{"formula": "GeSi3O8", "sg": "No. 10", "case": "+3% uniaxial deformation along [100]", "xc": "DFT (PBEsol)", "unit cell dimension a [Å]": 4.375, "lattice parameter b [Å]": 2.720, "lattice constant c [Å]": 8.417, "calculated density [g cm⁻³]": 4.723, "average distance from each atom to its closest neighbor [Å]": 1.793, "shortest Si nearest-neighbour distance [Å]": 1.772}